We ran DFT-r2SCAN on Y36NbW5O72 (P-1) (remark: the magnetic order is undecided) and found that its largest atomic moment is 0.04 μB, its magnetisation is 0.01 T and its size of the spin polarisation at Fermi level is 65 %. We ran RPBE on the (20-1) surface of MoAs2 (C2/m) and found that its adsorption energy of H by RPBE is 0.14 eV, its adsorption energy of OH by RPBE is 0.605 eV and its adsorption energy of H less that of OH by RPBE is -0.47 eV. We ran DFT-r2SCAN on Ba3WN4 (Pbca, No. 61) and found that its shear modulus is 21 GPa and its Young's modulus is 56 GPa. We ran r2SCAN+rVV10 on Mn2TiSe6 (P-3m1) (remark: the magnetic order is undecided) and found that its largest atomic moment is 3.27 μB, its magnetisation is 0.36 T, its size of the spin polarisation at Fermi level is 66 % and its lead of parallel spins over the best other order is 1 meV per magnetic atom. When a Zr2InC MAX phase(0001) slab is calculated with RPBE (remark: on the Zr side of (0001), next to Zr), the barrier to splitting adsorbed N2 in RPBE is 0.98 eV, the energy of N2's fragments side by side in RPBE is -1.90 eV and the transition-state energy for splitting N2 in RPBE is -1.109 eV. We ran DFT-r2SCAN on a neutral Sr vacancy in SrPd2In5 (Immm) (Sr-rich) and found that its formation energy is 3.30 eV. When GaGe2Sb (R3m, No. 160) is calculated with r2SCAN+rVV10, the shear modulus is 41 GPa and the Young's modulus is 101 GPa. When Sr6Mg23 (Fm-3m, No. 225) is calculated with DFT-r2SCAN, the formation energy is -0.08 eV/atom.